DFT results

Formula; Case; Theory; Remark; Ea relative to separately adsorbed reactants [eV]
reaction Mo(N(CH3)2)* + H* → Mo* + HN(CH3)2* on Mo(110); -; optB88-vdW//rev-vdW-DF2; "the same calculation in rev-vdW-DF2 missed its lab check; the saddle is only one stage's, and another may be higher; DFT didn't follow the whole path"; 1.29
HCl* + O* -> OH* + Cl* step on the Ru(0001) slab; -; rev-vdW-DF2; "this method missed its lab check; a lower minimum lies just before the saddle; the top lies below the separated reactants or products"; -0.10
cyclo[C(CH)CHCHCHCH](ads) + O(ads) → cyclo[C(C)CHCHCHCH](ads) + OH(ads) on Ir(111); -; r²SCAN+rVV10//rev-vdW-DF2; the same calculation in rev-vdW-DF2 missed its lab check; 1.44
the reaction Rh(cod)(Cp)* + H* → Rh(cod)* + CpH* on Rh(111); cod: 1,5-cyclooctadiene; optB88-vdW//rev-vdW-DF2; "the same calculation in rev-vdW-DF2 missed its lab check; the path may rise further; only an estimate, as no saddle converged"; 0.95
reaction SiI* + H* → HI* + Si* on Si-terminated tetragonal MoSi2(112) precovered with 7.3 Si per nm²; 1.24 nm² cell; RPBE//rev-vdW-DF2; "the surface itself rearranges; the layer rearranges into a lower form than its reference; an adsorbed state may be short-lived; the search may have missed a lower arrangement of the layer; only an estimate, as no saddle converged"; 2.58